the gas-phase protonolysis of (EtCp)Rh(CO)2 by CH3CH2OH, giving Rh(CH3CH2O)(CO)2 and EtCpH (EtCpH: 1-ethylcyclopentadiene) was studied in ωB97X-D3(BJ), where its activation entropy at 298 K and 1 bar relative to the separated reactants on the singlet surface equals -181.5 J/(mol K) and its zero-point energy correction to the activation enthalpy from separated reactants (singlet pathway) equals -8.2 kJ/mol.
Within rev-vdW-DF2, the reaction Ru(cymene)(tmm)* → Ru(cyclo[C(C(CH3)2)CHCHC(CH3)CHCH])(tmm)* + H* on Ru(0001) precovered with 7.5 O per nm² (1.59 nm² cell, cymene: p-cymene, tmm: trimethylenemethane) (remark: this method missed its lab check on clean surfaces' barriers; the barrier may be too high, as the path starts above the reactants' lowest state; any barrier to entering the layer is left out) is found to have a transition-state level on the energy profile, with the gas-phase reactant as zero of -0.33 eV.
The complex formed by magnesium substituting for silicon and fluorine in an interstitial position in 4H-carborundum (4H polytype, charge +1, C1 but nearly Cs symmetry, local vibrational mode: the 2nd highest of 5, mostly of atoms other than the defect's F and Mg, in a phonon gap) was studied in HSE06 at r²SCAN's lattice (remark: its lab check passed, but had no case like this; the ground state's spin is unsure), where its ν_harm equals 700 cm⁻¹.
Within r2SCAN, the complex formed by a silicon-on-nitrogen antisite defect and hydrogen in an interstitial position in β-trisilicon tetranitride (at the N site with 3 Si neighbors (average distance 1.73 Å), spin moment 0 μB in the +2 charge state and 1 μB in the +1 charge state, with the +1 charge state in a metastable structure) (remark: one charge is never the lowest (negative U); the pair isn't bound at some charges; such barriers missed their lab check, and real ones can be far lower) is found to have a classical e⁻ capture barrier (CCD curve crossing, q_initial = +2) of 2.00 eV, a nonradiative electron capture barrier in the Marcus approximation, charge state +2 before capture of 0.46 eV, a classical h⁺ capture barrier (CCD curve crossing, q_initial = +1) of 0.15 eV and a hole capture barrier from Marcus theory (initial charge state +1) of 0.19 eV.
Within rev-vdW-DF2, OH* → H* + O* on Si-terminated Mo3Si(110) with 17.7 O/nm² preadsorbed (surface cell area 1.35 nm²) (remark: the layer has a lower arrangement that the search missed; the barrier may be too high, as the path starts above the reactants' lowest state; the surface itself rearranges; counts from the reactant's rearranged layer; the top may be too high, as its layer is in a higher form than the reactant's; may include a further rebuilding of the surface) is found to have a dTS(O-H), breaking bond of 1.26 Å, a modulus of the imaginary harmonic frequency of the transition structure on a rigid slab of 1187 cm⁻¹, a q_Bader(ads) at the TS of -1.17 e and a change in forward activation energy on including zero-point energy of -0.15 eV.
Within r²SCAN+rVV10, the reaction O-SiMe2(OMe)* + H2O → O-SiMe2(OH)* + MeOH (co-reactant's ligand exchange; following O-H* + SiMe2(OMe)2 → O-SiMe2(OMe)* + MeOH; the grafted Si is bonded to one O of the surface) on (101) surface of α-cristobalite SiO2 with 4.9 Q³ silanols per nm² (1.63 nm² supercell) is found to have a calculated E_LUMO − E_HOMO of the thin slab before the step (surface states counted) of 6.19 eV, a calculated band gap of the thin slab at the transition state (surface states included) of 5.23 eV and a calculated thin-slab band gap including surface states after the reaction and removal of any gaseous product of 6.24 eV.
gaseous NHBr (name: bromohydridonitrogen) was studied in G0W0@ωB97X-D3(BJ)//ωB97X-D3(BJ) (remark: not checked against measurements), where its BE of occupied level 1 (levels counted from the highest, degeneracies grouped) equals 10.5 eV, its BE of occupied level 2 (levels counted from the highest, degeneracies grouped) equals 10.6 eV, its BE of occupied level 3 (levels counted from the highest, degeneracies grouped) equals 10.9 eV, its BE of occupied level 4 (levels counted from the highest, degeneracies grouped) equals 12.1 eV, its BE of occupied level 5 (levels counted from the highest, degeneracies grouped) equals 13.1 eV and its BE of occupied level 6 (levels counted from the highest, degeneracies grouped) equals 13.7 eV.
Within r2SCAN, an oxygen vacancy in cubic ceric oxide (total spin moment of 0 μB in the +2 charge state and 1 μB in the +1 charge state) (remark: depends on the cell's size; such energies were too low in their lab check) is found to have a vertical photoionization energy for electron emission from charge state +1 of 0.27 eV and a classical (Franck-Condon) emission energy for radiative hole capture at charge +1 of 1.96 eV.
the reactant complex of the gas-phase ligand exchange WH2Cp2 + Al(C2H5)3 → WH(C2H5)Cp2 + AlH(C2H5)2 (S = 0) was studied in ωB97M-V//ωB97X-D3(BJ) (remark: not checked against measurements), where its ΔH(298 K) relative to separated reactants equals -83.5 kJ/mol.
GaN with 4.17% cation-site Cr doping in the layered-hexagonal (h-BN-type) phase, layers held planar (σ = 0, single SQS configuration, Ga46Cr2N48) was studied in r²SCAN+rVV10, where its average Bader charge of Ga equals 1.71 e, its average Bader charge of Cr equals 1.62 e and its average Bader charge of N equals -1.70 e.
the reaction of gaseous Pt(CH3)2(cod) with AlH(CH3)2 to give PtH(CH3)(cod) and Al(CH3)3 (cod: 1,5-cyclooctadiene) was studied in PW6B95-D3(BJ)//ωB97X-D3(BJ) (remark: not checked against measurements), where its ΔH_rxn at 298 K equals -38.8 kJ/mol.
dissociation of adsorbed O2 into 2 adsorbed O on Ir(211) precovered with 1.6 hexafluoroacetylacetonate per nm² (1.82 nm² cell, hfac: hexafluoroacetylacetonate) was studied in RPBE//rev-vdW-DF2 (remark: any barrier to entering the layer is left out), where its transition-state level on the energy profile, with the gas-phase reactant as zero equals -2.23 eV.
Zinc substituting for bismuth in alpha-dibismuth tritelluride (chemical potentials referenced to the elemental phases) was studied in rev-vdW-DF2 with HSE06 band edges (remark: not checked against measurements), where its defect formation energy with EF halfway between the VBM and CBM equals 0.29 eV and its lowest-formation-energy charge state at midgap equals -1 e.
A Si atom (in SiH2; bonded to 2 H, and to Cl and Si of the surface) of reacted SiH2 (turned into ClH2Si (with Cl from the slab, on Si)) on silicon (100) surface in the 2×1 reconstruction with one chlorine atom bonded to each dimer atom (adsorbed at a surface density of 0.85 × 10¹⁴ per cm²) was studied in PBEsol ΔSCF on r²SCAN+rVV10 geometries (remark: not checked against measurements; other products may be lower), where its ΔEB(Si 2p3/2) relative to Si bound to 2 H in SiH2(g) equals -2.33 eV.
A substitutional lithium impurity in cubic carbon (C) in Fd-3m, no. 227 (charge +1, spin 1, about C3v symmetry, nucleus: C with 4 C at 1.53 to 1.55 Å, 2.33 Å from the atom with the most spin, mean of 6 alike) was studied in r²SCAN on HSE06 geometries (remark: may be spin-contaminated; in a test radical the isotropic part was over 25% off the all-electron value), where its ¹³C Fermi contact term a equals 16.5 MHz and its axial component b of the carbon-13 hyperfine tensor (A∥ = a + 2b) equals 3.09 MHz.
The complex formed by iron substituting for gallium and zinc substituting for gallium in monoclinic gallium sesquioxide (charge 0, spin 2, on the Ga site with 4 O at a mean 1.84 Å and the Ga site with 6 O at a mean 2.00 Å, about C1 symmetry, nucleus: O with 1 Fe at 1.75 Å, 1 Zn at 2.03 Å and 1 Ga at 2.05 Å, 1.75 Å from the atom with the most spin) was studied in HSE06, where its smallest-magnitude principal value of the ¹⁷O hyperfine tensor equals 11.5 MHz, its oxygen-17 hyperfine interaction tensor eigenvalue with the middle absolute value equals -12.6 MHz, its largest-magnitude principal value of the ¹⁷O hyperfine tensor equals -20.6 MHz and its core-polarization contribution to the ¹⁷O isotropic hyperfine coupling constant equals 1.51 MHz.
Within r2SCAN, F on O's site next to Li on Be's site in wurtzite BeO in P63mc (charge 0, atom: F with 3 Be at 1.74 to 1.78 Å and 1 Li at 1.85 Å, part of the defect) is found to have a QTAIM atomic charge of F in the ground state of -0.93 e.
Pd on Mg's site in MgZn3Se4 in P-43m (an ordered alloy) was studied in r2SCAN, where its Bader charge on Pd for defect charge state q = 0 equals 0.31 e and its Bader charge on Pd for defect charge state q = -1 equals 0.15 e.
The ligand transfer O* + WOF4 → O-WOF3* + F*, which hands F to a top Hf atom (originally bonded to 6 O) on clean monoclinic HfO2(-111) surface (1.31 nm² surface cell) was studied in r²SCAN+rVV10 (remark: the saddle covers only part of the step; the saddle may be that of another motion), where its fluorine-hafnium distance in the transition-state geometry, for the bond that forms equals 1.93 Å, its tungsten-oxygen distance in the transition-state geometry, for the bond that forms equals 1.78 Å, its interatomic W-F distance in the activated complex (bond cleaved by the reaction) equals 3.54 Å and its lower bound on the imaginary frequency of the transition state equals 38 cm⁻¹.
Within LDA, Ba-doped monoclinic Hf0.5Zr0.5O2 (P21/c) with Ba on 3.12% of cation sites and charge-compensating vacancies on 1.56% of O sites (lattice-matched to the polar phase's (111) plane under +1% biaxial strain, own minimum-energy orientation, cation disorder from a single Zr16Hf15BaO63 SQS) (remark: not checked against measurements) is found to have an energy above the polar Pca2_1 film of 25.0 meV per formula unit.
Within r²SCAN+rVV10//rev-vdW-DF2, CH3O adsorbed on Al-terminated D023-ZrAl3(110) (remark: the same calculation in rev-vdW-DF2 missed its lab check) is found to have a formation energy w.r.t. CH4(g) + H2O(g) + H2(g) of -0.65 eV.
gaseous POF2 (name: difluorooxophosphorus) was studied in G0W0@ωB97X-D3(BJ)//ωB97X-D3(BJ) (remark: not checked against measurements), where its BE of occupied level 1 (levels counted from the highest, degeneracies grouped) equals 11.6 eV, its BE of occupied level 2 (levels counted from the highest, degeneracies grouped) equals 13.4 eV, its BE of occupied level 3 (levels counted from the highest, degeneracies grouped) equals 13.4 eV, its BE of occupied level 4 (levels counted from the highest, degeneracies grouped) equals 14.2 eV, its BE of occupied level 5 (levels counted from the highest, degeneracies grouped) equals 15.6 eV and its BE of occupied level 6 (levels counted from the highest, degeneracies grouped) equals 16.4 eV.
Re adatom on a free-standing 1T-TiS2 monolayer with a nearest-neighbour S divacancy across the layer, one vacancy in the top and one in the bottom face was studied in HSE06+rVV10 on r²SCAN+rVV10 geometries (remark: the same calculation in r2SCAN+rVV10 missed its lab check; includes a lasting relaxation of the sheet; the empty opening is metastable; a lower state that displaces an atom of the sheet isn't counted), where its adsorption energy at the most stable site, relative to the isolated atom (positive = bound) equals 4.91 eV and its most favorable site energy, adatom on the perfect sheet as reference equals -0.62 eV.
Within r²SCAN-D4/SMD//B3LYP-D4, the reaction of the F⁻ anion with Si(GeH3)3–OH (model compound for SiGe) that cleaves the Si–O linkage in water (with 3 extra explicit water molecules and 1 M etchant, via an associative route) (remark: this method missed its lab check) is found to have an overall free-energy barrier ΔG‡ (25 °C, largest climb from the reactants or any earlier minimum) of 78.5 kJ/mol and a log10 of the reaction rate per bond in 1/s from the Eyring equation at 25 °C with 1 M etchant of -1.0.